| formula | system | theory | remark | result |
|---|---|---|---|---|
| N2H4* → 2 NH2* on acac-precovered Ru(0001) (1.9 acac/nm²) | 1.59 nm² cell, acac: acetylacetonate | optB88-vdW//rev-vdW-DF2 | the same calculation in rev-vdW-DF2 missed its lab check on clean surfaces' barriers; any barrier to entering the layer is left out | energy of the transition state relative to the gas-phase reactant -1.72 eV |
| the reaction Ni(iPr-amd)2* → Ni(CH3CH(CH2)NC(CH3)NCH(CH3)CH3)(iPr-amd)* + H* on Al/Ni-terminated NiAl(110) precovered with 8.5 H per nm² | 1.64 nm² cell, iPr-amd: N,N'-diisopropylacetamidinate | rev-vdW-DF2 | this method missed its lab check on clean surfaces' barriers; any barrier to entering the layer is left out | energy of the transition state relative to the gas-phase reactant 0.20 eV |
| the reaction MoO2Cl2* → MoOCl2* + O* on Mo(110) precovered with 3.6 CH3 per nm² | 1.12 nm² cell | optB88-vdW//rev-vdW-DF2 | the same calculation in rev-vdW-DF2 missed its lab check on clean surfaces' barriers | energy of the transition state relative to the gas-phase reactant -4.58 eV; energy of the transition state less that on the clean surface, both relative to the gas 0.14 eV |
| the reaction AlHI2* → AlHI* + I* on Al/Co-terminated CoAl(110) | - | rev-vdW-DF2 | this method missed its lab check; the barrier may be too low, as DFT didn't follow the whole path | energy of the transition state relative to the gas-phase reactant -3.27 eV |
| reaction Cu(hfac)2* → Cu(CF3C(O)CC(CF3)O)(hfac)* + H* on Al-terminated θ-CuAl2(001) precovered with 3.8 C2H5 per nm² | 1.83 nm² cell, hfac: hexafluoroacetylacetonate | RPBE//rev-vdW-DF2 | the barrier may be too high, as the path starts above the reactants' lowest state; the layer rearranges into a higher form than its reference, and a lower one may exist | energy of the transition state relative to the gas-phase reactant 3.14 eV |
| Cl atom transfer from adsorbed Ta(CH3)3Cl2 to the Al-terminated Al3Ta(110) surface, leaving Ta(CH3)3Cl* | - | r2SCAN+rVV10//rev-vdW-DF2 | the same calculation in rev-vdW-DF2 missed its lab check | energy of the transition state relative to the gas-phase reactant -0.21 eV |
| SiCl3CH3* dissociation to SiCl2CH3* + Cl* on the NiSi(111) surface exposing both Ni and Si | - | RPBE//rev-vdW-DF2 | - | energy of the transition state relative to the gas-phase reactant 1.14 eV |
| acetylacetone dissociation (Hacac* → acac* + H*) on Cu(111) | Hacac: acetylacetone (enol), acac: acetylacetonate | RPBE//rev-vdW-DF2 | - | energy of the transition state relative to the gas-phase reactant 1.85 eV |
| SiH3N(CH3)2(a) → N(CH3)2(a) + SiH3(a) at the Si-terminated NiSi2(111) surface | - | RPBE//rev-vdW-DF2 | only an estimate, as no saddle converged | energy of the transition state relative to the gas-phase reactant 0.56 eV |
| the reaction N2H4* → NH2NH* + H* on Rh(111) precovered with 6.0 Cl per nm² | 1.01 nm² cell | RPBE//rev-vdW-DF2 | any barrier to entering the layer is left out | energy of the transition state relative to the gas-phase reactant 0.53 eV |
| reaction cyclo[CH(SiCl3)CHCHCHCH]* → cyclo[CH(SiCl2)CHCHCHCH]* + Cl* on Si-terminated CoSi2(111) | - | RPBE//rev-vdW-DF2 | - | energy of the transition state relative to the gas-phase reactant 1.67 eV |
| decomposition of surface-bound SiHBr3 to surface-bound SiBr3 and hydrogen adatom on W(110) | - | RPBE//rev-vdW-DF2 | it probably has a faster way to split; the saddle is mainly another motion than the bond's breaking; the top lies below the separated reactants or products | energy of the transition state relative to the gas-phase reactant 0.22 eV |
| SiF3N(CH3)2* → SiF2N(CH3)2* + F* on C49 TiSi2(021) (Si-terminated, a < c < b setting) | - | RPBE//rev-vdW-DF2 | DFT didn't follow the whole path | energy of the transition state relative to the gas-phase reactant 1.09 eV |
| reaction [CH3][N]1[SiH]2[N]([CH3])[C]12[CH3]* → cyclo[C(CH3)N(CH3)SiHN(CH3)]* on Ir(111) | - | RPBE//rev-vdW-DF2 | it probably has a faster way to split; further bonds break past the saddle | energy of the transition state relative to the gas-phase reactant -1.66 eV |
| elementary step Ni(acac)2* → Ni(CH3C(O)CHC(CH2)O)(acac)* + H* over Ni(111) | acac: acetylacetonate | RPBE//rev-vdW-DF2 | - | energy of the transition state relative to the gas-phase reactant 1.96 eV |
| the reaction SiI3N(CH3)2* → SiI2N(CH3)2* + I* on Si-terminated TaSi2(10-12) | - | RPBE//rev-vdW-DF2 | - | energy of the transition state relative to the gas-phase reactant 0.86 eV |
| scission of AlH2Cl* into AlH2* and Cl* on γ-TiAl(110) terminated by Al | - | rev-vdW-DF2 | this method missed its lab check | energy of the transition state relative to the gas-phase reactant -1.56 eV |
| splitting of surface-bound SiH3CH3 into adsorbed SiH2CH3 and one hydrogen adatom on the silicon-terminated (112) face of tetragonal MoSi2 precovered with 14.5 fluorine atoms per square nanometer | periodic surface cell of 1.24 square nanometres | RPBE//rev-vdW-DF2 | the layer has a lower arrangement that the search missed; the surface itself rearranges; the layer rearranges into a higher form than its reference, and a lower one may exist; may include a further rebuilding of the surface | energy of the transition state relative to the gas-phase reactant 1.62 eV |